Calculated properties

the gas-phase protolysis Ti(CH3)Cl3 + HI → Ti(CH3)Cl2I + HCl / ωB97M-V//ωB97X-D3(BJ) (remark: this method missed its lab check on activation energies) / enthalpy of activation at 298 K (singlet pathway, from separated reactants): 62.9 kJ/mol